First-principles data

lanthanum dititanate pyrochlore (ion: O, by: vacancy) was studied in the learned potential PET-MAD (on structures that it relaxed and DFT didn't), where its migration barrier for O by vacancies, by a learned potential equals 0.37 eV and its migration barrier for O by vacancies in all three directions, by a learned potential equals 0.37 eV.
rhombohedral lead uranate (space group R$\bar{3}$m) (ion: O, by: vacancy) was studied in the learned potential PET-OMat (on structures that it relaxed and DFT didn't), where its migration barrier for O by vacancies, by a learned potential equals 0.03 eV and its migration barrier for O by vacancies in all three directions, by a learned potential equals 2.19 eV.